DFT results

Calculations on ScCuS2 (P3m1) (-0.8% uniaxial strain along [0001]) with rev-vdW-DF2 yield a hole mass (harmonic mean over directions) of 0.498 m_e, an energy relative to the unstrained cell of 0.482 meV/atom and a uniaxial stress, positive in tension of -1.046 GPa.

Calculations on Zn2STe (P3m1) (at 2 GPa) with WC (remark: doubtful: the gap is so narrow that the bands may be inverted) yield a hole mass (harmonic mean over directions) of 0.228 m_e.

Calculations on half-Heusler CoTiAs with r2SCAN meta-GGA (remark: doubtful) yield a hole mass (harmonic mean over directions) of 0.668 m_e.

Calculations on rock salt barium sulfide ((001) biaxial strain, ε∥ = +1%, ε⊥ = 0) with r2SCAN+D3(BJ) yield a hole mass (harmonic mean over directions) of 0.600 m_e, an energy relative to the unstrained cell of 1.961 meV/atom and a mean in-plane stress, positive in tension of 1.141 GPa.

With DFT (PBE), we obtain for Al2GaPN2 (#8) a hole mass (harmonic mean over directions) of 0.393 m_e.

Calculations on 6H-silicon carbide (uniaxial [0001] strain of +3%, laterally clamped) with r2SCAN meta-GGA yield a hole mass (harmonic mean over directions) of 0.661 m_e, an energy relative to the unstrained cell of 15.59 meV/atom and a uniaxial stress, positive in tension of 16.10 GPa. In experiments on SiC (6H, P63mc), the hole mass is 1 m_e (p-type, Hall measurements).

With DFT (PBEsol), we obtain for ordered K0.25Li0.75I (#221) a hole mass (harmonic mean over directions) of 0.716 m_e, a shear modulus (Hill average) of 10.19 GPa, a Young's modulus (Hill average) of 25.77 GPa, a highest zone-centre vibration of the computed cell of 197.6 cm⁻¹, a Poisson's ratio (Hill average) of 0.265 and a longitudinal speed of sound in a polycrystal of 2.909 km/s.

With LAK, we obtain for MgS2 (#205) a hole mass (harmonic mean over directions) of 1.050 m_e.

With DFT (PBEsol), we obtain for gamma-CuI (F-43m) a hole mass (harmonic mean over directions) of 0.364 m_e, a shear modulus (Hill average) of 16.64 GPa, a Young's modulus (Hill average) of 45.07 GPa, an elastic constant C11 of 64.23 GPa and an elastic constant C12 of 44.98 GPa. As measured, it has a hole mass of 1.4 m_e (γ), a C11 of 45.1 GPa (sphalerite) and a C12 of 30.7 GPa (sphalerite).

With DFT (PBEsol), we obtain for Al2MgGeN4 (#82) (remark: doubtful) a hole mass (harmonic mean over directions) of 1.536 m_e.

With GLLB-SC, we obtain for CaMg2Sb2 (P-3m1) (at 2 GPa) a hole mass (harmonic mean over directions) of 0.260 m_e.

With r2SCAN meta-GGA, we obtain for AlYN2 (#156) (+3% isotropic strain within the (0001) plane) (remark: doubtful) a hole mass (harmonic mean over directions) of 1.876 m_e.

With r2SCAN meta-GGA, we obtain for MgZnSe2 (P3m1) a hole mass (harmonic mean over directions) of 0.409 m_e.

With r2SCAN+rVV10, we obtain for BAs (boron arsenide) (#187) (remark: doubtful) a hole mass (harmonic mean over directions) of 0.310 m_e.

With PBEsol+D3, we obtain for NaI (sodium iodide) (#225) a hole mass (harmonic mean over directions) of 0.699 m_e.

Calculations on ZnSr2N2 (#139) ((001) biaxial strain, ε∥ = +2.25%, ε⊥ = 0) with vdW-DF-C09 (remark: doubtful) yield a hole mass (harmonic mean over directions) of 0.784 m_e.

Calculations on PtZrGe (#216) with WC yield a hole mass (harmonic mean over directions) of 0.404 m_e.

With r2SCAN meta-GGA, we obtain for NaSbF6 (sodium hexafluoroantimonate) (#225) (at 1.5 gigapascals) (remark: doubtful) a hole mass (harmonic mean over directions) of 4.349 m_e.

Calculations on zinc blende ZnS (#216) (uniaxial [001] strain of +3%, laterally clamped) with TASK yield a hole mass (harmonic mean over directions) of 0.466 m_e. Experimentally, unstrained ZnS (zincblende, F-43m) has a hole mass of 0.59 m_e (300 K).

With GLLB-SC, we obtain for zinc blende cadmium sulfide (#216) (-1.2% isotropic strain within the (001) plane) a hole mass (harmonic mean over directions) of 0.406 m_e. When unstrained CdS (P63mc) is measured, the hole mass is 0.8 m_e (300 K).

Calculations on Nowotny–Juza lithium zinc arsenide with r2SCAN+rVV10 yield a hole mass (harmonic mean over directions) of 0.166 m_e.

Calculations on Al2GaP2As (#119) with SCAN yield a hole mass (harmonic mean over directions) of 0.278 m_e, a shear modulus (Hill average) of 52.43 GPa, a Young's modulus (Hill average) of 130.9 GPa, an elastic constant C11 of 166.1 GPa and an elastic constant C12 of 31.16 GPa.

Calculations on rock salt sodium chloride (at 2 gigapascals) with DFT (PBE) yield a hole mass (harmonic mean over directions) of 1.258 m_e.

Calculations on antiperovskite K3OI with PBEsol+D3(BJ) yield a hole mass (harmonic mean over directions) of 1.165 m_e.

With DFT (PBE), we obtain for antifluorite lithium sulfide (#225) a hole mass (harmonic mean over directions) of 0.718 m_e.

With DFT (PBEsol), we obtain for NaInO2 (P63/mmc) (on the lattice of CuInO2) (remark: doubtful) a hole mass (harmonic mean over directions) of 1.952 m_e.

Calculations on rock-salt BaTe (Fm-3m) (+2% biaxial strain in the (001) plane) with WC yield a hole mass (harmonic mean over directions) of 0.356 m_e.

Calculations on half-Heusler NiScSb with WC (remark: doubtful: the gap is so narrow that the bands may be inverted) yield a hole mass (harmonic mean over directions) of 0.353 m_e.

Calculations on LaKTe2 (#166) with DFT (PBEsol) yield a hole mass (harmonic mean over directions) of 0.464 m_e.